{"formula": "one Ir atom on substrate-free monolayer 1H-MoS₂ with one vacant Mo site", "xc": "r2SCAN+rVV10", "remark": "not checked against measurements; the atom falls into the opening, which then holds it; a hop in from further out wasn't calculated; leaving the opening costs more", "cross-layer diffusion barrier starting at the landing site [eV]": 0.00}
{"formula": "one Sr atom on a perfect, vacancy-free 1T-HfSe₂ ML sheet (freestanding)", "xc": "RPBE on r2SCAN+rVV10 geometries", "remark": "not checked against measurements; may not be converged", "cross-layer diffusion barrier starting at the landing site [eV]": 4.61}
{"formula": "one Pt atom on free-standing monolayer 1H-MoS₂ with one S vacancy in the top face, under 6% biaxial tensile strain", "xc": "rev-vdW-DF2 on r2SCAN+rVV10 geometries", "remark": "not checked against measurements", "permeation barrier through the sheet from the upper side, relative to the adsorption site where the atom lands [eV]": 2.33, "crossing barrier from the lower face to the upper face, with the landed adatom as initial state [eV]": 0.39}
{"formula": "one Au atom on a perfect, vacancy-free 1T-PtSe₂ ML sheet (freestanding)", "xc": "HSE06+rVV10 on r2SCAN+rVV10 geometries", "remark": "not checked against measurements", "cross-layer diffusion barrier starting at the landing site [eV]": 2.46}
{"formula": "single Ga atom on freestanding 1H-MoSe₂ monolayer with two adjacent Se column vacancies (four Se atoms missing)", "xc": "rev-vdW-DF2 on r2SCAN+rVV10 geometries", "remark": "not checked against measurements; leaving the opening costs more", "cross-layer diffusion barrier starting at the landing site [eV]": 0.15}
{"formula": "single W atom on a freestanding h-BN sheet, one layer thick, with one B atom removed", "xc": "HSE06+rVV10 on r2SCAN+rVV10 geometries", "remark": "not checked against measurements; assumes that the spin changes freely; leaving the opening costs more", "cross-layer diffusion barrier starting at the landing site [eV]": 1.48}
{"formula": "single Cr atom on S-deficient freestanding monolayer 1T-TiS₂, with a closest pair of S atoms removed from the top and bottom surfaces", "xc": "r2SCAN+rVV10", "remark": "not checked against measurements; the empty opening is metastable; assumes that the spin changes freely", "cross-layer diffusion barrier starting at the landing site [eV]": 1.50}
{"formula": "isolated Cs atom on unsupported graphene with a tetravacancy centred on one C site, its three neighbours also missing", "xc": "rev-vdW-DF2 on r2SCAN+rVV10 geometries", "remark": "not checked against measurements", "cross-layer diffusion barrier starting at the landing site [eV]": 6.96}
{"formula": "lone copper atom on a free-standing one-layer 1H-TaS₂ membrane with one vacant S column (two S atoms missing)", "xc": "r2SCAN+rVV10 on rev-vdW-DF2 geometries", "remark": "not checked against measurements; noisy, as this method makes the sheet falsely magnetic", "cross-layer diffusion barrier starting at the landing site [eV]": 0.89}
{"formula": "single-atom Sb on a suspended graphene sheet with a 4N-substituted divacancy rim", "xc": "RPBE on r2SCAN+rVV10 geometries", "remark": "not checked against measurements", "cross-layer diffusion barrier starting at the landing site [eV]": 3.30}
{"formula": "single Au atom on S-deficient freestanding monolayer 1T-ZrS₂, with a closest pair of S atoms removed from the top and bottom surfaces", "xc": "HSE06+rVV10 on r2SCAN+rVV10 geometries", "remark": "not checked against measurements; the empty opening is metastable; leaving the opening costs more", "cross-layer diffusion barrier starting at the landing site [eV]": 1.17}
{"formula": "lone vanadium atom on a free-standing one-layer 1H-MoS₂ membrane with one vacant S column (two S atoms missing)", "xc": "r2SCAN+rVV10", "remark": "not checked against measurements", "cross-layer diffusion barrier starting at the landing site [eV]": 2.68}